formula & space group & system & functional & remark & formation energy [eV/atom] \\
\hline
BaTiAs2O8 & C2/m & - & SCAN & doubtful: it includes the strain energy of another functional's geometry & -2.34 \\
Ni3Rh3Al2 & Pmmm, No. 47 & - & optB88-vdW & doubtful: it includes the strain energy of another functional's geometry & -0.46 \\
FePd (iron palladium) & R-3m, No. 166 & - & RPA@PBEsol & doubtful: it includes the strain energy of another functional's geometry & -0.11 \\
Mn2Pd3Ag4Au2 & C2/m, No. 12 & ferromagnetic order & SCAN+rVV10 & doubtful: it includes the strain energy of another functional's geometry & -0.22 \\